Computed values

Compound & Space group & Method & Calculated band-gap energy [eV] \\
\hline
KCuSe & P63/mmc & optB86b-vdW & 0.24 \\
Ca$_2$TiO$_4$ & I4/mmm & HSE06 & 3.44 \\
IrTe$_6$Br$_3$ & R$\bar{3}$c & HSE06 & 1.87 \\
LaPt$_3$Ag$_2$ & P6/mmm & r2SCAN & 0.00 \\